Calculated properties

formula  space group  system  functional  remark  energy of the cheapest swap of two unlike atoms [eV]
rhombohedral ZrCaN₂  No. 166  -  r²SCAN  -  1.09
Mn2Fe3Al4  I4/mmm  elements: metals  r²SCAN  -  -0.19
TiZn2Ge  P4/mmm  -  r²SCAN  -  0.12
trigonal GaInAg₂O₄  No. 164  -  r²SCAN  -  -0.81
tetragonal GaCu₂BSe₄  No. 82  -  r2SCAN+rVV10  -  0.39
monoclinic PtSc₄Te  No. 11  elements: metals  r²SCAN  -  0.80
trigonal Al₂RbGe₂  No. 164  elements: metals  r²SCAN  -  0.99
hexagonal BaLiP  No. 194  elements: metals  r²SCAN  another defect is cheaper  2.42
orthorhombic MnCu₂GeSe₄  No. 31  -  r²SCAN  -  0.17
SbTeSe4  P2/m  elements: metals  r2SCAN+D4  -  0.01
tetragonal Co₂NdB₂  No. 139  -  r²SCAN  -  3.74
hexagonal ZnErGe  No. 194  -  r²SCAN  -  1.19
monoclinic CdAg₂SiSeS₃  No. 7  elements: metals  HSE06  -  0.22
monoclinic Al₂Ga₂Mn₃  No. 12  -  r²SCAN  -  0.04
mu-Co₇Mo₆  -  -  r²SCAN  -  0.65
Mn2Pd4AlSn  P4/mmm  elements: metals  r²SCAN  -  0.05
tetragonal GaNdSb₂  No. 122  -  r²SCAN  -  0.83
tetragonal Al₃FeMn₂  No. 123  -  r²SCAN  -  0.31
orthorhombic Ni₂SiP  No. 61  -  r²SCAN  -  2.22
tetragonal Sn₂CdBeAs₄  No. 121  -  r2SCAN+rVV10  -  0.60
orthorhombic Ag₂SrSiSe₄  No. 23  -  r2SCAN+rVV10  -  0.93
hexagonal CuSr  No. 194  -  r2SCAN+rVV10  another defect is cheaper  3.55
hexagonal Bi₅TiLa₃  No. 193  -  r2SCAN+rVV10  -  2.67
Hg3BeTe4  P-43m  -  r2SCAN+rVV10  -  0.02
H-phase AlTi₂N  -  -  r²SCAN  -  2.58
hexagonal Zn₃SmP₃  No. 194  -  r²SCAN  -  2.16
orthorhombic Sr₃Si₄  No. 71  -  r²SCAN  -  2.42
monoclinic NbCuTe₂  No. 11  -  r²SCAN  another defect is cheaper  2.29
CuGeAsSe  R3m  -  r²SCAN  -  0.83
tetragonal ZrCu₄S₄  No. 121  -  r²SCAN  -  1.28
cubic PtPbTe  No. 198  -  r²SCAN  -  0.14
cubic In₄As₃N  No. 215  -  r²SCAN  -  2.43